First-principles data

- Cu3Sn (Pmmn), D0ₐ-type (b < c < a), shear on the (010) plane in the [001] direction, all other stresses relaxed to zero: PBEsol (remark: not checked against measurements) γ_eng at τ_peak 12.2 %
- AlSb, Hf atom occupying an Al lattice site, defects of charge +1 at 1 × 10²⁰ cm⁻³, no scattering by free electrons or holes: r2SCAN + T-matrix and Boltzmann transport (remark: this method missed its lab check on dopants that give free carriers; the defect's scattering is probably a little low) average phonon-defect scattering rate at 0.5 THz due to force-constant changes only 0.12 ns⁻¹, average phonon-defect scattering rate at 1 THz due to force-constant changes only 2.8 ns⁻¹, average phonon-defect scattering rate at 1.5 THz due to force-constant changes only 33 ns⁻¹, average phonon-defect scattering rate at 2 THz due to force-constant changes only 67 ns⁻¹, average phonon-defect scattering rate at 3 THz due to force-constant changes only 40 ns⁻¹
- amorphous oxide of In and Zn in the atomic ratio 1:2, Zn atom (bonded to 4 O; 3.99 Å from the defect) at interstitial H (charge -1; as H on metal; nearest metals Zn at 1.7 Å, Zn at 2.0 Å, In at 2.0 Å, In at 2.8 Å and Zn at 3.3 Å): HSE06 on r2SCAN geometries (remark: such values missed their lab check; a learned potential made the glass; it may ionize in a larger cell; usually not the lowest form at this charge; the sign means little, as η is near 1) ⁶⁷Zn C_Q 19.9 MHz
- hydroxylated anatase TiO2(001) with 4.7×10¹⁴ cm⁻² terminal OH groups, reaction O-Ti(NMe2)3* → O-Ti(NMe2)(NMeCH2)* + HNMe2 (hydrogen transfer between ligands; following O-H* + Ti(NMe2)4 → O-Ti(NMe2)3* + HNMe2; the grafted Ti is bonded to one O of the surface), 1.28 nm² simulation cell: HSE06-D3(BJ)//r2SCAN+rVV10 (remark: not checked against measurements; its electronic state is in doubt; the starting surface has a lower form) best-site reaction energy, products separated 1.97 eV
- monoclinic ZrO2 (P21/c), La on Zr's site next to a vacancy of O, charge +2, spin 1/2, on the O site with 3 Zr at a mean 2.09 Å, about C1 symmetry, nucleus: O with 3 Zr at 2.04 to 2.16 Å, 2.77 Å from the atom with the most spin: HSE06 smallest-magnitude principal value of the ¹⁷O hyperfine tensor -0.06 MHz, ¹⁷O principal hyperfine coupling constant (middle by magnitude) 0.18 MHz, principal component of A(¹⁷O) with the largest absolute value -20.1 MHz, core contribution to the ¹⁷O Fermi contact term 5.57 MHz
- free-standing θ-Al2O3(100) slab (C2/m) with 6 cation layers, 2 Cl for each of 1 O removed from each face per 33 Å² cell, 2×1, Miller indices referred to a 11.8 × 2.9 × 5.6 Å cell: r2SCAN+rVV10 (remark: not checked against measurements) surface stress along the 5.81 Å cell edge (tensile positive) -1.05 N/m, surface stress σs perpendicular to the 5.81 Å cell vector (negative if compressive) -2.10 N/m, unsigned shear surface stress along the cell's 5.81 Å side 0.56 N/m
- zinc on the aluminum site near the interface of a-Al2O3 on a-InGaZnO4, distance to interface 1 = 0.9 Å, in a-Al2O3, O coordination number 4: TASK (remark: one site in one model; shallow levels aren't counted; includes a wider rearrangement of the stack) energetically favored charge state with the Fermi level at the top of the valence band of amorphous InGaZnO4 0.00 e, charge state of lowest formation energy at the conduction band minimum of amorphous InGaZnO4 -1 e
- Zn_4 on clean tetragonal W2N(001) (β-Mo2N structure), minimum-energy piled-up or vertical arrangement: PBEsol (remark: the surface is metastable, as it has a lower form) minimum Zn-Zn interatomic distance in the cluster 2.50 Å, closest contact with a surface N atom 2.14 Å, total Bader charge of the cluster -0.15 e, cluster-projected net spin moment, Hirshfeld scheme 0.0 μ_B, E_adh (vs. isolated cluster at its as-adsorbed geometry, positive if bound) 5.66 eV